reaction Ru(dmpd)2* → Ru(CH3C(CH2)CC(CH2)CH3)(dmpd)* + H* on Ru(10-11), dmpd: 2,4-dimethylpentadienyl
functional: rev-vdW-DF2
remark: this method missed its lab check; the barrier may be far too high, as the path may not begin at the reactant's lowest pose
forward barrier E_a,fwd, referenced to the adsorbed reactant: 0.74 eV
TS energy vs. gas-phase reactant: -1.08 eV

reaction NiCp(NO)* → Ni(cyclo[CCHCHCHCH])(NO)* + H* on Al/Ni-terminated NiAl(110) precovered with 3.0 (Cp) per nm², 1.64 nm² cell
functional: optB88-vdW//rev-vdW-DF2
remark: the same calculation in rev-vdW-DF2 missed its lab check on clean surfaces' barriers
forward barrier E_a,fwd, referenced to the adsorbed reactant: 1.91 eV

Ir(hfac)(CO)2* → Ir(hfac)(CO)* + CO* step on an iridium(111) surface precovered with 7.4 silicon atoms per nm², 1.61 nm² cell, hfac: hexafluoroacetylacetonate
functional: r²SCAN+rVV10//rev-vdW-DF2
remark: the same calculation in rev-vdW-DF2 missed its lab check on clean surfaces' barriers; the surface itself rearranges; the barrier may be too high, as the path starts above the reactants' lowest state
forward barrier E_a,fwd, referenced to the adsorbed reactant: 1.86 eV

the reaction Hf(HBr)(NH)Br* → Hf(NH)Br* + HBr* on Hf/N-terminated HfN(100)
functional: rev-vdW-DF2
remark: this method missed its lab check; freeing the products takes more than this barrier; a reactant or product has no intact minimum; further bonds break past the saddle
forward barrier E_a,fwd, referenced to the adsorbed reactant: 0.15 eV

H2(ads) → 2 H(ads) on Cp-covered Mo(321) (2.4 Cp nm⁻²), 1.67 nm² cell
functional: optB88-vdW//rev-vdW-DF2
remark: the same calculation in rev-vdW-DF2 missed its lab check on clean surfaces' barriers; the layer has a lower arrangement that the search missed
forward barrier E_a,fwd, referenced to the adsorbed reactant: 0.14 eV
transition-state energy relative to the separately adsorbed products: 1.04 eV
TS energy vs. gas-phase reactant: -0.28 eV

the reaction Ni(iPr-dad)2* → Ni(CH3CH(CH3)NCHCHNC(CH3)CH3)(iPr-dad)* + H* on Ni/Si-terminated NiSi(010) (axes b < a < c), iPr-dad: 1,4-diisopropyl-1,4-diazabutadiene
functional: rev-vdW-DF2
remark: this method missed its lab check
forward barrier E_a,fwd, referenced to the adsorbed reactant: 1.14 eV
TS energy vs. gas-phase reactant: -2.20 eV

AlCl3I* → AlCl2I* + Cl*, Al/Cu-terminated θ-CuAl2(101)
functional: optB88-vdW//rev-vdW-DF2
remark: the same calculation in rev-vdW-DF2 missed its lab check
forward barrier E_a,fwd, referenced to the adsorbed reactant: 0.00 eV

AlClI3* → AlI3* + Cl* step on Al-terminated D0₂₃-ZrAl3(110)
functional: r²SCAN+rVV10//rev-vdW-DF2
remark: the same calculation in rev-vdW-DF2 missed its lab check; an earlier saddle may be higher
forward barrier E_a,fwd, referenced to the adsorbed reactant: 0.79 eV

reaction Rh(CH2CHCHCH2)(Cp)* → Rh(Cp)* + CH2CHCHCH2* on Rh(211) precovered with 7.3 CO per nm², 1.78 nm² cell
functional: r²SCAN+rVV10//rev-vdW-DF2
remark: the same calculation in rev-vdW-DF2 missed its lab check on clean surfaces' barriers; the saddle has no imaginary mode on a rigid slab; a lower path may have been missed; the slab's lower magnetic state isn't used
forward barrier E_a,fwd, referenced to the adsorbed reactant: 0.10 eV
TS energy vs. gas-phase reactant: -3.52 eV

the reaction Cu(hfac)(vtms)* → Cu(hfac)* + vtms* on Al/Cu-terminated η2-CuAl(001) (axes b < c < a), hfac: hexafluoroacetylacetonate, vtms: vinyltrimethylsilane, SiC5H12
functional: RPBE//rev-vdW-DF2
remark: it probably has a faster way to split; only an estimate, as no saddle converged
forward barrier E_a,fwd, referenced to the adsorbed reactant: 0.27 eV
TS energy vs. gas-phase reactant: -0.99 eV